First-principles data

CaIrCoSi2 (I-4m2, #119) was studied in DFT-PBEsol, where its elastic constant C33 equals 219.5 GPa, its elastic constant C44 equals 86.75 GPa, its Poisson's ratio (Hill average) equals 0.237, its longitudinal speed of sound in a polycrystal equals 5.878 km/s, its transverse speed of sound in a polycrystal equals 3.449 km/s and its elastic Debye temperature equals 456.0 K.